Computed values

compound  space group  functional  result
Au₂IrZn₃  #65  DFT (r2SCAN)  reflectance (450 nm) 50 %; reflectance (550 nm) 59 %; reflectance (633 nm) 65 %; reflectance (650 nm) 66 %
Au6Zn8Ga  R-3  DFT (r2SCAN)  absorption of a small sphere in water (400 to 700 nm) 15 μm²/μm³; absorption of a small sphere in water (700 to 1350 nm) 5.0 μm²/μm³